Computed values

ωB97X-D3(BJ) predicts that gaseous Si(SiMe3)F2⁻ (singlet, anion of: difluoro(trimethylsilyl)silicon) has a Hirshfeld charge on the central Si atom of -0.13 e, a Hirshfeld charge on the trimethylsilyl ligand of -0.28 e and a Hirshfeld charge on each F atom of -0.29 e.

ωB97X-D3(BJ) gives gaseous Si(CH2SiMe3)F3 (name: trifluoro(trimethylsilylmethyl)silane) a Hirshfeld charge on the central Si atom of 0.57 e, a Hirshfeld charge on the trimethylsilylmethyl ligand of 0.00 e and a Hirshfeld charge on each F atom of -0.20 e.

ωB97X-D3(BJ) predicts that gaseous SiMe2(OSiMe3)⁻ (singlet, anion of: dimethyl(trimethylsiloxo)silicon) has a Hirshfeld charge on the central Si atom of -0.05 e, a Hirshfeld charge on each methyl ligand of -0.26 e and a Hirshfeld charge on the trimethylsiloxo ligand of -0.43 e.

ωB97X-D3(BJ) gives gaseous Si(SiH3) (name: (silyl)silicon) a Hirshfeld charge on the central Si atom of 0.08 e, a Hirshfeld charge on the silyl ligand of -0.08 e, a Hirshfeld spin population on the central Si atom of 0.86 and a Hirshfeld spin population on the silyl ligand of 0.14.